Ba2GaNbO6 (Fm-3m), oxygen vacancy by r2SCAN with HSE06 band edges => (2−/1−) defect level below the bottom of the conduction band 0.25 eV
LaOSbTe2 (P4/nmm) by r2SCAN+rVV10 => VLT (10 nm film) 41 %
Li2AgNpSe4 (P2/m) by r2SCAN meta-GGA => Ag–Se nearest-neighbor distance 2.71 Å, Li–Se nearest-neighbor distance 2.71 Å, Np–Se nearest-neighbor distance 2.75 Å
GdSSeTl (R3m) by r2SCAN+SOC => orbital moment per Gd atom for M ∥ [−0.37 −0.19 1] 0.020 μB, m_orb(Gd) for M ∥ b 0.018 μB
SrAuNpTe3 (Cmcm) by r2SCAN+rVV10 => convex hull distance ΔE_hull 33 meV per atom
ordered PbZr0.5Ti0.5O3 (P4mm), niobium replacing titanium, defect formation energy minimized over growth conditions by r2SCAN with HSE06 band edges (remark: further charges may be stable) => formation energy for EF in the middle of the band gap -0.39 eV
MgHg2Se3 (Imm2) by r2SCAN+rVV10 => principal component of the electric field gradient at the mercury site -0.81 ×10²¹ V/m², ηQ(Hg) 0.54
Ca3In12Zn (P4/mmm) by r2SCAN meta-GGA => convex hull distance ΔE_hull 68 meV per atom
ordered Cd0.5Zn0.5Se (Pmn2_1) by r2SCAN+rVV10 and r2SCAN => hole polaron effective mass 0.63 mₑ
BaTiO3 (Amm2), interstitial Ti by r2SCAN with HSE06 band edges (remark: further charges may be stable; By its imaginary polar vibration the perfect crystal would distort at 0 K, and these numbers are for the undistorted form) => (3+/4+) defect level below the bottom of the conduction band 1.24 eV, (2+/3+) defect level below the bottom of the conduction band 0.03 eV
AuCuPdTi (I-4m2), Mössbauer hyperfine parameters of 197Au by r2SCAN meta-GGA => quadrupole splitting (QS) at the Au site -1.32 mm/s, principal component of the electric field gradient at the gold site -12.4 ×10²¹ V/m², ηQ(Au) 0.00
F8Rb2Ru (C2/m) by r2SCAN meta-GGA => energy offset ΔE to the next same-spin valence band 0.00 eV, energy spacing ΔE between the α- and β-spin valence-band tops 0.17 eV
DyCu3Mn4O12 (Im-3) by r2SCAN meta-GGA => Curie temperature (Tc) without the contribution of 4f moments 303 K, mean-field ordering temperature excluding 4f moments 343 K, θCW without 4f moments 343 K, magnon bandwidth W 89 meV, spin-wave stiffness 338 meV Å², exchange stiffness constant Aex 7.1 pJ/m
PtSe4Te (C2/m), platinum self-interstitial by r2SCAN+rVV10 with HSE06 band edges (remark: further charges may be stable) => (1+/2+) defect level above the top of the valence band 0.40 eV, (1+/2+) defect level below the bottom of the conduction band 0.02 eV, (0/1+) defect level above the top of the valence band 0.42 eV, donor ionization energy (0/1+) 0.01 eV
a-S76Sb24 by r2SCAN+rVV10 => ⟨CN⟩ 2.260, E_form -0.092 eV per atom
AlInO6Te (P-31c), holes by HSE06+SOC (remark: The holes are so heavy that they may hop rather than move in bands, which the calculation assumes) => S (300 K, doping 1e+18 cm⁻³) 830 μV/K, S (300 K, doping 1e+19 cm⁻³) 632 μV/K, S (300 K, doping 1e+20 cm⁻³) 434 μV/K, S (300 K, doping 1e+21 cm⁻³) 238 μV/K
C20H20Cl2MnN4O2 (P-1) by r2SCAN+SOC => orbital moment per Mn atom for M ∥ [0.80 −0.52 1] 0.003 μB, orbital moment per Mn atom for M ∥ [−0.68 1 0.59] 0.003 μB
NiCu (P63/mmc), neutral Ni vacancy, Ni-rich by r2SCAN meta-GGA => formation energy before relaxation 1.47 eV
AuO6RhSr2 (C2/m) by r2SCAN meta-GGA => principal component of the electric field gradient at the gold site 28.7 ×10²¹ V/m², ηQ(Au) 0.23
AsBi3Te6 (R3m) by HSE06+SOC => thermopower S (undoped, T = 600 K) 4 μV/K, thermopower S (undoped, T = 900 K) -12 μV/K
Ni2PtV (I-4m2) by r2SCAN+SOC => magnetic anisotropy constant K 0.15 MJ/m³, magnetocrystalline anisotropy (MCA) 0.046 meV per magnetic atom
Ag2NiGeS4 (P1) by r2SCAN meta-GGA => calculated smallest direct gap 0.56 eV
AgAuP4 (Cmmm) by r2SCAN meta-GGA => principal component of the electric field gradient at the gold site 41.3 ×10²¹ V/m², ηQ(Au) 0.00, absolute value of the nuclear quadrupole coupling constant of gold 546 MHz, highest pure quadrupole resonance frequency of gold 273 MHz
Ni2AuSn (Pmmn) by r2SCAN meta-GGA => principal component of the electric field gradient at the gold site 1.56 ×10²¹ V/m², ηQ(Au) 0.29